Crystal  Symmetry  Case  Functional  Remark  Result
KZn(CO₃)F  #188  -  DFT (r2SCAN)  -  frequency of the most intense Raman mode 333 cm-1; percentage contribution of the strongest mode to the total integrated Raman intensity 34; Raman efficiency dS/dΩ of the most intense line 32 ×10⁻⁹ per cm per sr; Raman efficiency summed over all modes 95 ×10⁻⁹ per cm per sr; average high-frequency dielectric constant ε∞ 2.47
Ba₂La₂Cu₂Ti₂O₁₁  #123  -  DFT (r2SCAN)  has imaginary modes  most negative vibrational frequency of the lattice -98 cm-1; highest phonon frequency ω_max 805 cm-1
samarium gold antimonide Sm₃Au₃Sb₄  #220  -  r2SCAN+rVV10 and r2SCAN  -  wavenumber of the most intense infrared band 126 cm-1; maximum IR mode intensity 365 km/mol; sum of infrared (IR) band intensities 998 km/mol; largest ωLO among the polar modes 163 cm-1
Sc2SiTe  R-3m  -  DFT (r2SCAN)  -  electron–phonon coupling constant λ 0.11; Σλ_ν/λ for the three lowest phonon branches (ν = 1–3) 23 %; superconducting critical temperature Tc 0.00 K; anisotropic superconducting transition temperature 0.00 K; phonon-enhanced Sommerfeld coefficient 1.5 mJ/(K² mol of formula units); sum of the spin-up and spin-down DOS at the Fermi energy 0.15 per eV per atom
kermesite (antimony oxysulfide)  #2  -  r2SCAN+rVV10 and r2SCAN  -  wavenumber of the most intense infrared band 572 cm-1; maximum IR mode intensity 913 km/mol; sum of infrared (IR) band intensities 4275 km/mol; largest ωLO among the polar modes 630 cm-1
51R-silicon carbide  -  -  DFT (r2SCAN)  -  electron Fröhlich coupling constant 0.473; electron polaron stabilization energy 58 meV; electron-polaron mass m_pol 0.62 m0; mean energy of the longitudinal polar phonons 121 meV
La2TiS5  Pnma  at 300 K  DFT (r2SCAN)  -  phonon frequency below which 50% of the heat is carried for a grain size of 100 nm 58 cm-1; phonon frequency below which 90% of the heat is carried for a grain size of 100 nm 153 cm-1
VO  Pmmn  at 600 K  r2SCAN+U  -  phonon frequency below which 50% of the heat is carried for a grain size of 100 nm 164 cm-1; phonon frequency below which 90% of the heat is carried for a grain size of 100 nm 274 cm-1
sodium zinc germanide Na₂ZnGe  #63  -  HSE06 + SOC  -  intrinsic S at T = 300 K (DOS scattering model) 41 μV K⁻¹; intrinsic S at T = 600 K (DOS scattering model) 32 μV K⁻¹; intrinsic S at T = 900 K (DOS scattering model) 20 μV K⁻¹
calcium tantalum tungsten nitride Ca₂TaWN₅  #36  calculated at 300 K  DFT (r2SCAN)  -  median free path of the heat carriers 11 nm; median group speed of heat-conducting phonon modes 2.5 km/s; median τ of heat-carrying phonons 4.6 ps
YAsSe  #62  Y 3d core level, reference: yttrium, in space group 194  DFT (r2SCAN)  -  binding energy relative to the Fermi level 156.74 eV; binding energy shift ΔEB 0.94 eV; initial-state term of the binding energy shift ΔEB 0.03 eV; screening correction to the initial-state core-level shift 0.91 eV
calcium manganese phosphide Ca₅MnP₄  #8  calculated at 300 K  DFT (r2SCAN)  -  lattice contribution to the thermal conductivity parallel to a 1.2 W/(m K); b-axis lattice thermal conductivity 1.7 W/(m K); phonon thermal conductivity parallel to c 1.3 W/(m K)
mercury cadmium telluride Hg₃CdTe₄  #215  -  r2SCAN+rVV10  -  phonon band center 88 cm-1; Debye temperature from the first moment of the phonon density of states 168 K; max. phononic bandgap width 19 cm-1; zero-point energy (ZPE) 16.3 meV/atom; constant-volume specific heat capacity at 298 K 0.160 J g⁻¹ K⁻¹
Cd2Os(CN)6  P-31m  holes  HSE06 + SOC  -  S at carrier concentration 1e+18 cm⁻³ and T = 600 K 649 μV K⁻¹; S at carrier concentration 1e+19 cm⁻³ and T = 600 K 451 μV K⁻¹; S at carrier concentration 1e+20 cm⁻³ and T = 600 K 261 μV K⁻¹; S at carrier concentration 1e+21 cm⁻³ and T = 600 K 109 μV K⁻¹
bismuth indium selenide BiIn₂Se₄  #74  -  r2SCAN+rVV10  -  atomic volume 29 Å^3/atom
BaLaCrTiO₆  #216  -  hybrid DFT (HSE06)  -  high-frequency relative permittivity 5.24; index of refraction 2.29; linear birefringence 0.000; R (below Eg) 0.153; αe 17.1 Å³ per formula unit